Mg2VAs3 (Cmc21, orthorhombic) was studied in DFT-r2SCAN (remark: doubtful: the gap is so narrow that the bands may be inverted), where its electron effective mass m* equals 0.74 m₀.